With PBEsol, we obtain for KZnBi in P4/nmm, #129 a density of 5.794 g/cm^3, an average nearest-neighbor distance ⟨d_NN⟩ of 3.069 Å, a length of lattice vector a of 4.720 Å, a c of 8.065 Å and a mean Zn-site bond distance (CN = 4) of 2.853 Å.
Calculations on Ti2V2CN in I-4m2, #119 with PBEsol yield a density of 5.279 g/cm^3, an average nearest-neighbor distance ⟨d_NN⟩ of 1.978 Å, a length of lattice vector a of 4.081 Å, a c of 8.449 Å and a mean V-site bond distance (CN = 3) of 2.018 Å.
Calculations on Cd2HgS3 in I-4m2, #119 with PBEsol yield a density of 5.787 g/cm^3, an average nearest-neighbor distance ⟨d_NN⟩ of 2.525 Å, a length of lattice vector a of 4.137 Å, a c of 17.49 Å and a mean S-site bond distance (CN = 4) of 2.530 Å.
Calculations on Sc2InN3 in C2/m, #12 (ordered, space group C2/m, 50% unlike pairs) with PBE yield a density of 5.666 g/cm^3, an average nearest-neighbor distance ⟨d_NN⟩ of 2.257 Å, a length of lattice vector a of 16.79 Å, a cell parameter along the b axis of 3.245 Å, a c of 5.621 Å and a conventional unit cell angle β of 109.2 degrees.
With r²SCAN, we obtain for MgZnHf2O6 in R3, #146 (under 6 GPa) a density of 8.159 g/cm^3.
With PBEsol, we obtain for Pb2BiNbO6 in P4/mmm, #123 a density of 9.015 g/cm^3, an average nearest-neighbor distance ⟨d_NN⟩ of 2.221 Å, a length of lattice vector a of 4.217 Å, a c of 8.412 Å and a mean Pb-site bond distance (CN = 12) of 2.981 Å.
Calculations on LiLaSb2O7 in I-4m2, #119 with LDA yield a density of 5.732 g/cm^3, an average nearest-neighbor distance ⟨d_NN⟩ of 2.022 Å, a length of lattice vector a of 3.874 Å, a c of 19.35 Å and a mean Sb-site bond distance (CN = 5) of 1.973 Å.
With PBEsol, we obtain for lithium tantalate in P21/c, #14 a density of 6.514 g/cm^3, an average nearest-neighbor distance ⟨d_NN⟩ of 1.914 Å, a length of lattice vector a of 6.213 Å, a cell parameter along the b axis of 8.218 Å, a c of 9.422 Å and a conventional unit cell angle β of 90.13 degrees. When LiTaO3 (trigonal, R3c) is measured, the density is 7.45 g/cm³ (single crystal, 298 K).
With PBEsol, we obtain for cubic perovskite SnTiO3 a density of 6.008 g/cm^3, an average nearest-neighbor distance ⟨d_NN⟩ of 2.111 Å, a length of lattice vector a of 3.900 Å and a mean Ti-site bond distance (CN = 6) of 1.950 Å.
With PBE, we obtain for ScCuTe2 in P3m1, #156 a density of 5.723 g/cm^3, an average nearest-neighbor distance ⟨d_NN⟩ of 2.670 Å, a length of lattice vector a of 4.235 Å, a c of 6.796 Å and a first-shell ⟨d⟩ at the Te site of 2.727 Å.
Calculations on Ag3Au3Pb2 in R3m with PBEsol yield a density of 14.16 g/cm^3, an average nearest-neighbor distance ⟨d_NN⟩ of 2.919 Å, a length of lattice vector a of 4.798 Å, a c of 23.46 Å and a mean Pb-site bond distance (CN = 8) of 2.936 Å.
Calculations on Co2InGe in Fm-3m, #225 with PBEsol yield a density of 9.528 g/cm^3, an average nearest-neighbor distance ⟨d_NN⟩ of 2.585 Å, a length of lattice vector a of 5.971 Å and a mean Co-site bond distance (CN = 8) of 2.585 Å.